{"formula": "layered hexagonal (held flat) GaN with Gd on 8.33% of the cation sites", "case": "clamped to the wurtzite phase's (0001) plane at +3% biaxial strain, one quasi-random Ga44Gd4N48 cell", "xc": "HSE06 on r²SCAN+rVV10 geometries", "remark": "not checked against measurements; 4f levels left out", "highest filled level relative to the wurtzite film's (aligned at the anions) [eV]": 0.39, "lowest empty level relative to the wurtzite film's (aligned at the anions) [eV]": 0.27}